First-principles data

Task: estimate the HSE06 on r2SCAN geometries result for an O atom (bonded to 1 In and 3 Zn; 3.44 Å from the defect) at an O vacancy holding two H (charge +2; as one H on metal and a hydroxyl; the missing O was bonded to 2 In and 2 Zn; nearest metals Zn at 1.9 Å, In at 2.4 Å, Zn at 2.7 Å, In at 2.7 Å and Zn at 3.1 Å) in amorphous indium-zinc oxide (1:2 In:Zn) (remark: such values missed their lab check; a learned potential made the glass).
Answer: ¹⁷O quadrupolar coupling constant C_Q -1.05 MHz

Task: estimate the HSE06 on r2SCAN geometries result for an O atom (bonded to 1 Ga and 3 Zn; 3.70 Å from the defect) at an O vacancy (charge 0; the missing O was bonded to 1 Ga and 3 Zn; nearest metals Zn at 1.5 Å, Ga at 2.2 Å, Zn at 2.4 Å, Zn at 2.6 Å and Ga at 3.1 Å) in amorphous mixed oxide of indium, gallium and zinc in the atomic proportions 1:3:6 (remark: such values missed their lab check; a learned potential made the glass; it may ionize in a larger cell).
Answer: ¹⁷O quadrupolar coupling constant C_Q 3.10 MHz

Q: What does r2SCAN give for an O atom (bonded to 1 In, 1 Ga and 1 Zn; 3.48 Å from the defect) at interstitial H (charge -1; as a hydroxyl; nearest metals Zn at 2.5 Å, In at 2.6 Å, In at 2.6 Å, Ga at 2.6 Å and In at 2.9 Å) in amorphous mixed oxide of indium, gallium and zinc in the atomic proportions 3:1:1 (remark: such values missed their lab check; a learned potential made the glass; metals trap two of the electrons, and in HSE06 such forms are almost never as stable as charge +1; includes a lasting rearrangement of the glass)?
A: The ¹⁷O quadrupolar coupling constant C_Q is 4.36 MHz and the electric field gradient asymmetry parameter is 0.83.

Q: What does LAK on r2SCAN geometries give for an O atom (bonded to 1 In and 3 Zn at 1.90 to 2.17 Å) in amorphous mixed oxide of indium, gallium and zinc in the atomic proportions 1:1:2 (defect-free, quenched sample 8) (remark: such values missed their lab check; a learned potential made the glass)?
A: The ¹⁷O quadrupolar coupling constant C_Q is -0.85 MHz.

Task: estimate the LAK on r2SCAN geometries result for an O atom (bonded to 1 In, 1 Ga and 1 Zn; 3.80 Å from the defect) at interstitial H (charge -1; as H on metal; nearest metals In at 1.8 Å, Ga at 2.0 Å, Zn at 2.0 Å, Ga at 2.8 Å and Ga at 3.1 Å) in amorphous In-Ga-Zn oxide (In:Ga:Zn = 3:2:1) (remark: such values missed their lab check; a learned potential made the glass; usually not the lowest form at this charge).
Answer: ¹⁷O quadrupolar coupling constant C_Q 5.40 MHz

Task: estimate the r2SCAN result for an O atom (bonded to 1 In and 2 Ga; 2.92 Å from the defect) at an O vacancy holding two H (charge 0; as two H on metals; the missing O was bonded to 1 In and 2 Ga; nearest metals Ga at 2.0 Å, Ga at 2.2 Å, In at 2.3 Å, Ga at 2.8 Å and Ga at 3.5 Å) in amorphous indium-gallium oxide (1:2 In:Ga) (remark: such values missed their lab check; a learned potential made the glass).
Answer: ¹⁷O quadrupolar coupling constant C_Q 5.52 MHz and electric field gradient asymmetry parameter 0.02

Q: What does r2SCAN with semicore states give for an O atom (bonded to 1 In, 1 Ga and 1 Zn at 1.80 to 2.14 Å) in amorphous mixed oxide of indium, gallium and zinc in the atomic proportions 1:2:1 (defect-free, quenched sample 8) (remark: such values missed their lab check; a learned potential made the glass)?
A: The ¹⁷O quadrupolar coupling constant C_Q is 5.36 MHz.

Task: estimate the LAK on r2SCAN geometries result for an O atom (bonded to 1 In and 2 Ga; 3.18 Å from the defect) at an O vacancy with one H 3.3 Å away (charge -1; as H on metal; the missing O was bonded to 1 In and 2 Ga; the metals nearest to the vacant site are In at 1.5 Å, Ga at 1.7 Å, Ga at 2.7 Å, Ga at 3.5 Å and In at 3.7 Å) in amorphous In-Ga oxide (In:Ga = 1:1) (remark: such values missed their lab check; a learned potential made the glass; metals trap two of the electrons, and in HSE06 such forms are almost never as stable as charge +1).
Answer: ¹⁷O quadrupolar coupling constant C_Q 3.80 MHz

Task: estimate the LAK on r2SCAN geometries result for an O atom (bonded to 1 In, 2 Ga and 1 Zn; 2.75 Å from the defect) at an O vacancy holding two H (charge +2; as one H on metal and a hydroxyl; the missing O was bonded to 3 Ga and 1 Zn; nearest metals Ga at 1.8 Å, Ga at 2.0 Å, Ga at 2.4 Å, Zn at 2.7 Å and Ga at 3.5 Å) in amorphous mixed oxide of indium, gallium and zinc in the atomic proportions 1:4:1 (remark: such values missed their lab check; a learned potential made the glass).
Answer: ¹⁷O quadrupolar coupling constant C_Q -2.55 MHz

Task: estimate the HSE06 on r2SCAN geometries result for an O atom (bonded to 3 Ga; to 2 Ga without the defect; 3.96 Å from the defect) at an O vacancy holding one H (charge +1; as H on metal; the missing O was bonded to 3 Ga; nearest metals Ga at 1.8 Å, Ga at 2.0 Å, Ga at 2.1 Å, Ga at 3.1 Å and Ga at 3.6 Å) in amorphous indium-gallium oxide (1:5 In:Ga) (remark: such values missed their lab check; a learned potential made the glass).
Answer: ¹⁷O quadrupolar coupling constant C_Q 6.27 MHz

Task: estimate the r2SCAN result for an O atom (bonded to 2 Ga and 1 Zn; 3.92 Å from the defect) at an O vacancy holding two H (charge 0; as two H on metals; the missing O was bonded to 3 Ga; nearest metals Ga at 1.8 Å, Ga at 2.1 Å, Ga at 2.2 Å, Zn at 3.4 Å and Ga at 3.5 Å) in amorphous gallium-zinc oxide (2:1 Ga:Zn) (remark: such values missed their lab check; a learned potential made the glass).
Answer: ¹⁷O quadrupolar coupling constant C_Q 4.31 MHz and electric field gradient asymmetry parameter 0.69

Task: estimate the r2SCAN result for an O atom (bonded to 4 In; 2.44 Å from the defect) at two interstitial H from a split H2 (charge 0; as one H on metal and a hydroxyl; the metals nearest to either H are In at 1.9 Å, In at 2.4 Å, Ga at 2.4 Å, In at 2.5 Å and In at 2.9 Å) in amorphous indium-gallium oxide (3:1 In:Ga) (remark: such values missed their lab check; a learned potential made the glass).
Answer: ¹⁷O quadrupolar coupling constant C_Q 2.48 MHz and electric field gradient asymmetry parameter 0.43